Computed values

At the RPBE on r2SCAN geometries level, Rh diffusion via vacancies in TaN in P-62m, hexagonal (on the Ta sublattice, in a pair with one Ta vacancy) (remark: not checked against measurements; may not be converged with the cell's size) shows a solute–vacancy binding enthalpy at 0 K (positive when the pair is bound) of -0.03 eV.